Simulation summary

Zn-Nb codoped zincblende GaN with 33.3% and 16.7% of the cations replaced, respectively, fully relaxed, single Ga<sub>24</sub>Zn<sub>16</sub>Nb<sub>8</sub>N<sub>48</sub> SQS; r²SCAN+rVV10; mean Bader charge on Ga atoms: 1.64 e; mean Bader charge on Nb atoms: 2.32 e; mean Bader charge on Zn atoms: 1.11 e; mean Bader charge on N atoms: -1.58 e
zincblende GeSi (space group F-43m, no. 216), Zr-for-Si substitution (Zr<sub>Si</sub>), ordered structure, neutral charge state, off-center Zr; HSE06 (partly with r²SCAN force constants) + T-matrix and Boltzmann transport (remark: the same calculation in r2SCAN missed its lab check; from a small supercell, whose images affect the defect strongly; the real, disordered material conducts heat much less well); defect concentration for a 10% reduction in lattice thermal conductivity at room temperature: 1.2e+18 per cm³; defect concentration for a 50% reduction in lattice thermal conductivity at room temperature: 2.2e+19 per cm³
amorphous SiO<sub>2</sub> film surface with an areal OH density of 4.1/nm², reaction O-H* + RuCp2 → O-Ru(C5H5)* + CpH (RuCp2 = bis(cyclopentadienyl)ruthenium) at a full inhibitor layer of butylphosphonic acid (bound by BuPO3H2 + OH* → PC4H10O3* + H2O; 3.4 per nm²), less one molecule per cell,, at a gas pressure of 10 Pa, in a 1.45 nm² simulation cell; transition-state theory on ωB97M-V//r²SCAN+rVV10 (remark: not checked against measurements; an unconfirmed saddle; one patch of a glass that a learned potential made; the separated products may be too high; the slab has a lower form; with estimated vibrations); common logarithm of the net per-site reaction rate in s⁻¹ at 150 °C, competition from other reactions ignored: -18.7; common logarithm of the net per-site reaction rate in s⁻¹ at 250 °C, competition from other reactions ignored: -15.2; common logarithm of the net per-site reaction rate in s⁻¹ at 350 °C, competition from other reactions ignored: -12.8
θ-tantalum nitride, vacancy–F defect pair (V<sub>N</sub>–F<sub>N</sub>), minimum-energy geometry along the jump path; r2SCAN meta-GGA (remark: a rival form or path lies close; a doubtful electronic state; not checked against measurements); trace of the relaxation volume tensor: 3.1 Å3
hydroxylated monoclinic HfO2(-111), with 2.3 terminal OH and 2.3 bridging OH per nm², surface Hf atom (bonded to 5 O; 1.6 Å below the adsorbate-free surface's top heavy atom) beside the adsorbed product of the step O-H* + (O)2Hf(NEtMe)2* → (O)3Hf(NEtMe)* + HNEtMe (earlier: Hf(NEtMe)4 binds at O-H and loses NEtMe as HNEtMe, then the grafted group loses NEtMe as HNEtMe to another O-H), coverage 0.76 per nm²; r²SCAN ΔSCF on r²SCAN+rVV10 geometries (remark: its lab check passed, but had no case like this; the product may have lower forms; less sure for a transition metal in a compound); Hf 4f7/2 binding energy shift relative to the substrate peak: 0.01 eV; Hf 4f7/2 XPS shift due to initial-state effects, measured from the substrate's own peak: -0.16 eV; ΔBE_final(Hf 4f7/2) vs. substrate peak: 0.17 eV
reaction Al(Me-amd)* → Al* + Me-amd* on Ru(0001), Me-amd: N,N'-dimethylacetamidinate; optB88-vdW//rev-vdW-DF2 (remark: the same calculation in rev-vdW-DF2 missed its lab check); energy barrier for the surface reaction from the adsorbed initial state: 0.61 eV
interstitial hydrogen near the interfaces of SiO<sub>2</sub> on the polar basal faces of 4H-SiC, 1.2 Å into the amorphous SiO2 from interface 1, the Si face, (0001), of 4H-SiC against SiO2, bonded to 1 C at charge +2, bonded to 1 Si at charge -1; HSE06 hybrid DFT (remark: one site in one model; includes a wider rearrangement of the stack; this method missed its lab check; includes rebonding); ε<sub>vert</sub>(0 → -1) − E<sub>VBM</sub> of 4H-SiC: 3.44 eV; Franck-Condon shift in the final state of the 0 → -1 charge transition: 0.66 eV; ε<sub>vert</sub>(-1 → 0) − E<sub>VBM</sub> of 4H-SiC: 0.70 eV; Franck-Condon shift in the final state of the -1 → 0 charge transition: 2.09 eV; ΔQ = (Σ m<sub>i</sub> ΔR_i²)^½ between charge states 0 and -1: 3.8 amu^½ Å
reaction Al(CH3CH(CH2)CH3)3(g) + Rh(acac)(CO)2(g) → RhAl(s) + CH3CCC(CH3)O(g) + 3 CH3C(CH2)CH3(g) + 2 CO(g) + H2(g) + H2O(g), acac: acetylacetonate; r²SCAN+rVV10//rev-vdW-DF2 (remark: this method missed its lab check, putting depositions too far uphill); reaction energy (electronic): 3.49 eV; Gibbs free energy change at 200 °C for gaseous reactants and products each at 1 bar: -1.51 eV; Gibbs free energy change at 300 °C for gaseous reactants and products each at 1 bar: -2.44 eV; Gibbs free energy change at 400 °C for gaseous reactants and products each at 1 bar: -3.36 eV
elementary step SiN(CH<sub>3</sub>)<sub>2</sub>* + H* → HN(CH<sub>3</sub>)<sub>2</sub>* + Si* on CoSi<sub>2</sub>(111) with Si termination; RPBE//rev-vdW-DF2; activation energy relative to the separately adsorbed reactants: 1.39 eV
diamond cubic silicon (space group Fd-3m, no. 227), Al-vacancy complex (V<sub>Si</sub>–Al<sub>Si</sub>), charge -2, spin 1/2, about C2h symmetry, nucleus: Si with 3 Si at 2.35 to 2.41 Å and 1 Al at 2.70 Å, 3.62 Å from the atom with the most spin, mean of 2 alike; HSE06 hybrid DFT (remark: rough, as it's sensitive to the k-mesh; the isotropic part lacks core polarization); isotropic HFCC of ²⁹Si: 22.7 MHz; anisotropic ²⁹Si hyperfine constant b (A∥ = a + 2b): 0.52 MHz
clean TiN(100) slab, O atom (bonded to C, and to Ti of the surface) of intact adsorbed EtCOOH, adsorbed at a surface density of 0.86 × 10¹⁴ per cm²; r²SCAN ΔSCF on r²SCAN+rVV10 geometries (remark: its lab check passed, but had no case like this; at best metastable, as a reacted form is lower); BE(O 1s) relative to the Fermi edge with single-line experimental calibration: 532.75 eV
second transition state in the aqueous oxidation of the Si-Si bond of Si(AsH2)(SiH3)(OH)-SiH3 (a cluster model of silicon with arsenic) by H2O2, 3 further explicit waters, etchant at 1 mol/L, multistep oxidation; at this point: Si-O forms, Si-Si breaks, O-O breaks and H transfer; B3LYP-D4/C-PCM; Si–Si distance to the leaving group: 2.480 Å; unsigned wavenumber of the imaginary mode: 395 cm^-1
reaction Rh(C2H4)2(Cp)* → Rh(C2H4)(Cp)* + C2H4* on Rh(111) precovered with 3.8 NH per nm², in-plane cell area 1.57 nm²; RPBE//rev-vdW-DF2 (remark: only an estimate, as no saddle converged); change in transition-state energy from the clean surface, with both energies relative to the gas: 0.01 eV
InGaZnO<sub>4</sub> (R3m) containing 1.4×10²¹ cm⁻³ of Nb_In defects (11.1% of In sites), crystalline, Ga and Zn in distinct layers, ordered neutral dopants, lattice constants fixed at pristine r2SCAN values, dopant site symmetry m, SOC neglected; TASK on r²SCAN geometries (remark: the same calculation in HSE06 missed its lab check; another form is close in energy, and other methods may prefer it; dopant states pin the Fermi level, so the carrier count is an estimate); cc component of the optical mass tensor for undoped host bands rigidly filled to the same electron density: 0.423 m_e; optical effective mass normal to c of the undoped host at the same electron density in the rigid-band approximation: 0.402 m_e
HfZrO4 (space group Pc), interstitial H, an ordered alloy, in its lowest form at each charge; HSE06 hybrid DFT (remark: not checked against measurements); formation energy relative to the unstrained crystal at -1.5% hydrostatic volume strain, charge +1, Fermi energy at the valence band edge: 36 meV; formation energy relative to the unstrained crystal at +1.5% hydrostatic volume strain, charge +1, Fermi energy at the valence band edge: -41 meV; ΔE<sub>form</sub> (-2% biaxial strain, (001) plane, q = +1, E<sub>F</sub> at VBM): 63 meV; ΔE<sub>form</sub> (+2% biaxial strain, (001) plane, q = +1, E<sub>F</sub> at VBM): -65 meV; formation energy change ΔE<sub>form</sub> at the VBM for defect charge +1 (uniaxial stress ∥ [100], -1% strain): 36 meV; formation energy change ΔE<sub>form</sub> at the VBM for defect charge +1 (uniaxial stress ∥ [100], +1% strain): -32 meV
hydroxylated α-Al<sub>2</sub>O<sub>3</sub>(0001) termination with 15.3 μ-OH/nm², F atom (bonded to Mo) of intact adsorbed MoF6, adsorbed at a surface density of 0.73 × 10¹⁴ per cm²; HSE06 ΔSCF on r²SCAN+rVV10 geometries (remark: its lab check passed, but had no case like this; a bond of the surface opens; less sure, as electrons probably drifted into a level that the hole pulls down; a charge-transfer final state, so the main line may lie higher); binding energy E<sub>b</sub> of the fluorine 1s level with respect to the vacuum level of the surface without adsorbates (calibrated to one measured line): 689.54 eV
amorphous Si<sub>3</sub>N<sub>4</sub> capped with amorphous Al<sub>2</sub>O<sub>3</sub>, Al atom (bonded to 1 O at 1.78 Å and 3 N at 1.84 to 1.95 Å; 0.8 Å into the amorphous Si3N4 from the interface) in a stack; PBEsol ΔSCF on HSE06 geometries (remark: atoms' shifts narrowly missed their lab check; one small model of the interface; the frozen core made Al's shifts 12% off in test molecules; the band offset between the layers probably has the wrong sign); aluminum 2p binding energy minus its average over the interior of the amorphous Al<sub>2</sub>O<sub>3</sub> layer: -0.74 eV; initial-state Al 2p CLS (vs. a-Al<sub>2</sub>O<sub>3</sub> interior average): -0.31 eV; final-state screening component of the Al 2p XPS shift from the mean line in the bulk-like region of the amorphous Al<sub>2</sub>O<sub>3</sub>: -0.43 eV
hexagonal Ta<sub>2</sub>AlC (space group P6<sub>3</sub>/mmc, no. 194), Al vacancy migration, self-diffusion; HSE06 on r²SCAN geometries (remark: not checked against measurements; a hybrid on so coarse a k-mesh is unreliable in a metal; activation energies built on it missed their lab check); migration energy in the (001) plane: 0.68 eV
Al(CH<sub>3</sub>)<sub>2</sub>I(ads) → Al(CH<sub>3</sub>)I(ads) + CH<sub>3</sub>(ads) on Mo(321); r²SCAN+rVV10//rev-vdW-DF2 (remark: the same calculation in rev-vdW-DF2 missed its lab check; the saddle is mainly another motion than the bond's breaking; a reactant or product has no intact minimum; further bonds break past the saddle); energy barrier for the surface reaction from the adsorbed initial state: 0.06 eV; transition-state level on the energy profile, with the gas-phase reactant as zero: -3.46 eV
gas-phase dissociation RuCpEt⁺ → RuEt⁺ (rearranged) + Cp; ωB97M-V//ωB97X-D3(BJ) (remark: not checked against measurements); reaction energy for dissociation at 0 K: 4.24 eV
tetragonal (P42/nmc) ZrO2 with Y on 3.12% of the cation sites and Nb on 3.12% of the cation sites, stress-free, one quasi-random Zr30YNbO64 cell; HSE06 hybrid DFT (remark: the same calculation in r2SCAN+rVV10 missed its lab check); mean static relative permittivity at constant strain: 52.0; minimum principal static dielectric constant (clamped, constant strain): 19.0; second-largest principal static permittivity at constant strain: 66.4; largest eigenvalue of the static dielectric tensor at fixed strain: 70.6
gas-phase dissociative ionization e⁻ + tBuSH → (CH3)2CSH⁺ + CH3 + 2 e⁻, parent molecule: tert-butanethiol; PBE0-D3(BJ)//ωB97X-D3(BJ) (remark: not checked against measurements); E<sub>th</sub> (thermochemical, 0 K): 9.82 eV
short-circuited Mo(110)/ZrO<sub>2</sub>(001)/Mo(110) capacitor with a monoclinic (P21/c) film, 8 cation planes thick, clamped to the polar phase's lattice, twofold axis a along the polar phase's long axis, bcc Mo strained to fit the film, abrupt single-domain model; LDA on r²SCAN+rVV10 geometries (remark: the same calculation in HSE06 missed its lab check); mean electron SBH of the two contacts: 0.68 eV; valence band offset to the electrode Fermi level, averaged over both interfaces: 2.92 eV
gaseous Ge2H6, name: digermane; binary-encounter-Bethe (BEB) theory on Hartree-Fock orbitals with an ωB97M-V threshold (remark: not checked against measurements); electron-impact ionization rate constant (Maxwellian EEDF, T<sub>e</sub> = 2 eV): 2.5e-16 m³/s; electron-impact ionization rate constant (Maxwellian EEDF, T<sub>e</sub> = 3 eV): 2.2e-15 m³/s; electron-impact ionization rate constant (Maxwellian EEDF, T<sub>e</sub> = 5 eV): 1.5e-14 m³/s; electron-impact ionization rate constant (Maxwellian EEDF, T<sub>e</sub> = 10 eV): 7.4e-14 m³/s